DFT results

We ran DD-PBE0 on HSE06 geometries on B at the Si position next to a native C interstitial in 4H-CSi (4H polytype, charge 0, spin 1/2, on the hexagonal site of Si, about Cs symmetry, nucleus: C with 1 C at 1.52 Å and 3 Si at 1.86 to 1.99 Å, 1.52 Å from the atom with the most spin) and found that its isotropic ¹³C hyperfine coupling a is -19.4 MHz, its axial ¹³C hyperfine coupling b (A∥ = a + 2b) is 2.73 MHz and its net spin on the atom (in its Voronoi cell) is 0.028 electrons.